DFT results

## dried non-crystalline SiO2 featuring exposed, strained Si sites and free OH groups at an areal density of 1.4 nm⁻², reaction O-H* + GeCl4 → O-GeCl3* + HCl, 1.45 nm² supercell, gas pressure 10 Pa
transition-state theory on r²SCAN+rVV10 results
remark: not checked against measurements; one patch of a glass that a learned potential made; the slab has a lower form
Ea,des of the gaseous product at 250 °C (Arrhenius): 0.19 eV
log10 of the prefactor of desorption of the gaseous product in s⁻¹ at 250 °C: 14.4
log10 of the desorption rate constant of the gaseous product in s⁻¹ at 250 °C: 12.6

## a-Si3N4 with an areal density of 4.3 per nm² for NH2 and 4.3 per nm² for NH, reaction [CH3O3S]* + Ru(tmm)(CO)3 → [CH3O3S]Ru(tmm)(CO)2* + CO (Ru(tmm)(CO)3 = tricarbonyl(trimethylenemethane)ruthenium) at a full inhibitor layer of methanesulfonic acid (bound by MeSO3H + NH2* → CH3SO3* + NH3; 3.4 per nm²), 1.16 nm² supercell, gas pressure 10 Pa
transition-state theory on r²SCAN+rVV10 results
remark: not checked against measurements; its edge-sharing tetrahedra may be unusually reactive; one patch of a glass that a learned potential made; the slab has a lower form; with estimated vibrations
Ea,des of the gaseous product at 250 °C (Arrhenius): 0.13 eV
log10 of the prefactor of desorption of the gaseous product in s⁻¹ at 250 °C: 13.6
log10 of the desorption rate constant of the gaseous product in s⁻¹ at 250 °C: 12.3